First-principles data

With DFT-LDA, we obtain for MgTl2SiTe4 in I-42m an electron band mass of 0.33 m₀.
With WC, we obtain for Cs2RbAg3As2 in R-3m an electron band mass of 0.38 m₀.
Calculations on CdSbO3 in R3 with revTPSS yield an electron band mass of 1.04 m₀.
Calculations on ordered W0.8Mo0.2S1.2Te0.8 in Cm with HSE06+D3(BJ) yield an electron band mass of 0.75 m₀.
With DFT (r2SCAN), we obtain for Fr2HgF2Cl2 in I4/mmm an electron band mass of 0.53 m₀.
With HISS, we obtain for BiGaO3 in Pmc21 an electron band mass of 0.43 m₀.
Calculations on RbCl2F in P4/mmm with DFT (r2SCAN) yield an electron band mass of 0.55 m₀.
Calculations on NbCoGe in F-43m with revTPSS yield an electron band mass of 1.60 m₀.
With DFT-LDA, we obtain for ordered In0.2Ga0.4Al0.4N in I4mm (remark: doubtful: the gap is so narrow that the bands may be inverted) an electron band mass of 0.50 m₀.
With TASK, we obtain for ordered Ga2Si0.5Ge0.5Te in I-4 an electron band mass of 0.17 m₀.
Calculations on Mg2HgSe3 in Cc with MVS yield an electron band mass of 0.22 m₀.
With PBEsol+D3(BJ), we obtain for Ba2Sr3Au2O8 in Fmm2 an electron band mass of 0.55 m₀.